Simulation summary

| Crystal | Symmetry | Functional | Density of states within about 0.4 eV of the Fermi energy [states/eV per atom] |
|---|---|---|---|
| ScIBr | P21/m | r2SCAN+D3(BJ)-ATM | 0.723 |
| anti-CdI2-type tantalum hemicarbide | - | MS-B86bl | 0.272 |